compound  space group  case  method  remark  result
CaTi2In4  I4/mmm, #139  -  r²SCAN  -  average volume per atom 22.1 A^3/atom
ordered Zn0.75Hg0.25Se  Cm, #8  -  SCAN0  -  calculated E_gap 2.33 eV
C6H4ClN3  P-1, #2  at 1.5 GPa  rVV10  -  electron band mass 3.24 m0
Pb3Mg3SSe5  P3m1  +3% shear strain between [0001] and [1-100]  HSE  -  calculated E_gap 0.93 eV
Pb2CdBeSe4  P3m1, #156  -  GGA-PBEsol  -  electron band mass 0.69 m0
YGaCO  R-3m  -  GGA-PBEsol  without LO-TO splitting  ω_max(Γ) 647 cm^-1
C10F8N2  P2_1/c, #14  -  rVV10  doubtful  directionally averaged hole effective mass (harmonic mean) 3.211 m0
ZrSnPt2Se8  P1, #1  +1% biaxial strain in the (001) plane  GW (G₀W₀@r²SCAN)  -  calculated E_gap 1.21 eV
Hf2FeIr3  Cmmm  -0.75% uniaxial strain along [001]  HSE  -  calculated E_gap 0.00 eV
NbMoSe4  Cmm2  -  r²SCAN+rVV10  -  average volume per atom 21.6 A^3/atom
BeCdSnPbP4  I-4, #82  -  MACE-MPA-0 (machine-learned potential)  -  compression modulus 66 GPa
LaMnGe  Pmmn, #59  spins up-up-down-down  r²SCAN+SOC  -  calculated E_gap 0.00 eV
Hf2Mo2TiO10  R3m, #160  -  MS1  doubtful: it includes the strain energy of another functional's geometry  E_form -2.75 eV/atom
Ca2TeF2  P-3m1  -1.5% biaxial strain in the (11-20) plane, other dimensions held  r²SCAN  -  calculated E_gap 1.89 eV
Cd7Se3Te4  R3m, #160  +1.2% shear strain between [1-100] and [0001]  r²SCAN  -  strain-induced change in total energy 0.186 meV per atom; τ_shear 0.152 GPa
VCrMoMn  P4_2/mmc, #131  -  SevenNet-l3i5 (machine-learned potential)  -  frequency of the lowest Γ-point optical mode (negative values denote imaginary frequencies) 130.4 cm^-1
CrAu5  C2/m, #12  -  LAK  -  calculated E_gap 0.00 eV
Tm3PbB  Pm-3m, #221  -  r²SCAN  -  average volume per atom 24.8 A^3/atom
Pt8Zr  I4/mmm  -  SOGGA  -  average volume per atom 15.2 A^3/atom
COS  R3m  -  rVV10  -  directionally averaged hole effective mass (harmonic mean) 3.418 m0
Ru6Cd5P  Immm, #71  on the lattice of Ru6In5P  r²SCAN  -  density of electronic states g(E) within roughly 0.4 eV on either side of the Fermi level 1.003 states/eV per atom
Na8Mo2N4SO3  P1, #1  -  GGA-PBEsol  -  calculated minimum direct band gap 2.272 eV
Ta4V5  P-3m1, #164  -  DFT-LDA  doubtful: it includes the strain energy of another functional's geometry  E_form 0.05 eV/atom
ordered PbS0.5Te0.5  R-3m, #166  R-3m order with 25% unlike pairs  HSE  -  calculated E_gap 0.91 eV